DFT results

formula, space group, theory, volume-normalised absorption cross-section of a small spherical particle in water over 400–700 nm [μm²/μm³], volume-normalised absorption cross-section of a small spherical particle in water over 700–1350 nm [μm²/μm³]
AuZn3, "Pmmn, No. 59", DFT (r2SCAN), 9.6, 4.0
ZrNiRhZn, "I-4m2, No. 119", DFT (r2SCAN), 13, 5.0
Ba2Pt4InSn3, P-4m2, DFT (r2SCAN), 28, 5.7
Co2RuInC, "P4/mmm, No. 123", DFT (r2SCAN), 16, 3.5